crystal & case & theory & remark & mean energy of the second-lowest minority-spin W d level in the conduction band (above the valence band edge) [eV] & bottom of the second-lowest minority-spin W d level in the conduction band (above the valence band edge) [eV] & top of the second-lowest minority-spin W d level in the conduction band (above the valence band edge) [eV] & filling of the second-lowest minority-spin W d level in the conduction band [%] & share on W of the second-lowest minority-spin W d level in the conduction band [%] \\
\hline
W-doped InGaZnO$_{4}$ (R3m, 11.1% of Ga sites substituted, 1.4×10²¹ cm⁻³) & host crystal with unmixed Ga and Zn layers at its undoped r2SCAN lattice constants, regularly spaced neutral dopants on sites with mirror symmetry only, without spin-orbit effects & LAK on r2SCAN geometries & not checked against measurements; another form is close in energy, and other methods may prefer it & 5.06 & 4.96 & 5.25 & 0.0 & 64 \\